With DFT-r2SCAN, we obtain for BaLa$_4$Ti$_4$O$_{15}$ [P3c1] a calculated density of 6.14 g/cc, a decomposition energy (negative if stable) of 11 meV per atom and a cohesion energy of 6.89 eV/atom.
With DFT-r2SCAN, we obtain for AcCoO$_3$ [Pm$\bar{3}$m] a calculated density of 9.06 g/cc, a decomposition energy (negative if stable) of 22 meV per atom and a cohesion energy of 5.85 eV/atom.
Calculations on SnGeS$_2$ [R3m] with DFT-r2SCAN yield a calculated density of 3.86 g/cc, a decomposition energy (negative if stable) of 125 meV per atom and a cohesion energy of 3.54 eV/atom.
With r2SCAN+rVV10, we obtain for CaP4 [P41212] a calculated density of 2.38 g/cc and a cohesion energy of 3.86 eV/atom.
With r2SCAN+U, we obtain for LiCo$_2$VO$_6$ [Cmc2$_1$] a calculated density of 4.41 g/cc and a decomposition energy (negative if stable) of 134 meV per atom.
Calculations on FeAsP [Pmn21] with DFT-r2SCAN yield a calculated density of 6.50 g/cc, a decomposition energy (negative if stable) of 31 meV per atom and a cohesion energy of 3.91 eV/atom.
Calculations on Na$_3$MgFe$_2$(PO$_4$)$_3$ [C2/c] with r2SCAN+U yield a calculated density of 3.45 g/cc.
Calculations on NaCaIn$_4$N$_4$ [P2/m] with r2SCAN+rVV10 yield a calculated density of 5.94 g/cc, a decomposition energy (negative if stable) of 102 meV per atom, a cohesion energy of 3.62 eV/atom and an electronic density of states at the Fermi level N(E$_F$) of 0.33 per eV per atom.
Calculations on AgSi$_2$AsP$_2$ [Imm2] with DFT-r2SCAN yield a calculated density of 4.13 g/cc, a decomposition energy (negative if stable) of 38 meV per atom, a cohesion energy of 3.74 eV/atom and an electronic density of states at the Fermi level N(E$_F$) of 0.13 per eV per atom.
With vdW-DF3-opt2, we obtain for Ba$_3$Al$_2$Si$_3$ [R32] a calculated density of 3.75 g/cc, a decomposition energy (negative if stable) of 123 meV per atom and an electronic density of states at the Fermi level N(E$_F$) of 0.43 per eV per atom.
With r2SCAN+rVV10, we obtain for KNbTe$_2$ [R3m] a calculated density of 5.77 g/cc, a decomposition energy (negative if stable) of 36 meV per atom and a cohesion energy of 3.97 eV/atom.
With r2SCAN+rVV10, we obtain for SrBeI$_4$ [Pnna] a calculated density of 4.68 g/cc, a decomposition energy (negative if stable) of 10 meV per atom and a cohesion energy of 3.21 eV/atom.
Calculations on Pt2SnO6 [P-31m] with DFT-r2SCAN yield a calculated density of 9.97 g/cc, a decomposition energy (negative if stable) of 81 meV per atom and a cohesion energy of 4.48 eV/atom.
With r2SCAN+rVV10, we obtain for CsDyS$_2$ [R$\bar{3}$m] a calculated density of 5.24 g/cc and a decomposition energy (negative if stable) of -150 meV per atom.
With r2SCAN+rVV10, we obtain for Cu2HfTe3 [C2/m] a calculated density of 7.78 g/cc, a decomposition energy (negative if stable) of -24 meV per atom and a cohesion energy of 4.29 eV/atom.
Calculations on SrWO$_4$ [I4$_1$/amd] with DFT-r2SCAN yield a calculated density of 5.49 g/cc, a decomposition energy (negative if stable) of 49 meV per atom and a cohesion energy of 6.36 eV/atom. Experimentally, SrWO4 (scheelite, I41/a) has a density of 6.354 g/cm³.
With DFT-r2SCAN, we obtain for FeZnGa2 [P42/mnm] a calculated density of 6.90 g/cc, a decomposition energy (negative if stable) of 43 meV per atom, a cohesion energy of 2.99 eV/atom and an electronic density of states at the Fermi level N(E$_F$) of 0.08 per eV per atom.
Calculations on BeGa2SnAs4 [I-42m] with DFT-r2SCAN yield a calculated density of 5.23 g/cc, a decomposition energy (negative if stable) of -2 meV per atom and a cohesion energy of 3.37 eV/atom.
With DFT-r2SCAN, we obtain for C15 HfCo2 [Fd-3m] a calculated density of 12.03 g/cc, a decomposition energy (negative if stable) of 22 meV per atom, a cohesion energy of 5.55 eV/atom and an electronic density of states at the Fermi level N(E$_F$) of 0.43 per eV per atom.
With DFT-PBEsol, we obtain for Mg$_3$Al$_8$Si$_3$P$_{14}$ [P1] a calculated density of 2.32 g/cc and a decomposition energy (negative if stable) of 11 meV per atom.
Calculations on Cs$_2$AgIn$_3$Te$_6$ [C2/c] with DFT-r2SCAN yield a calculated density of 5.01 g/cc, a decomposition energy (negative if stable) of -5 meV per atom and a cohesion energy of 2.84 eV/atom.
Calculations on Pb$_3$(AsO$_4$)$_2$ [P2$_1$/c] with DFT-r2SCAN yield a calculated density of 7.46 g/cc, a decomposition energy (negative if stable) of -65 meV per atom and a cohesion energy of 4.29 eV/atom. Measurements on Pb3(AsO4)2 (P21/c) find a density of 7.8 g/cm³.
Calculations on TlPbAl$_3$SiO$_8$ [Pc] with DFT-r2SCAN yield a calculated density of 5.31 g/cc and a cohesion energy of 5.78 eV/atom.
Calculations on CsCl-type NH$_4$Cl [P$\bar{4}$3m] with rev-vdW-DF2 yield a calculated density of 1.59 g/cc and a decomposition energy (negative if stable) of -80 meV per atom. In the lab, NH4Cl (sal-ammoniac, Pm-3m) shows a density of 1.519 g/cm³.